Calculated properties

crystal; case; theory; remark; thermochemical threshold energy at 0 K [eV]
gas-phase dissociative ionization e⁻ + LaCl2(OSiMe3) → LaCl2 + OSiMe3⁺ (rearranged) + 2 e⁻; -; r2SCAN-D4//ωB97X-D3(BJ); not checked against measurements; 11.65
gas-phase dissociative electron attachment e⁻ + Si(GeH3)(NMe2)3 → Si(GeH3)(NMe2)2⁻ + NMe2; -; ωB97M-V//ωB97X-D3(BJ); not checked against measurements; 2.60
gas-phase ion-pair formation e⁻ + AlCl2(hmds) → AlCl2⁻ + hmds⁺ (rearranged) + e⁻; hmds: bis(trimethylsilyl)amido; r2SCAN-D4//ωB97X-D3(BJ); not checked against measurements; 8.25
gas-phase dissociative electron attachment e⁻ + SiMe3(StBu) → SiMe2(StBu)⁻ + CH3; -; CCSD(T)//ωB97X-D3(BJ); not checked against measurements; 2.35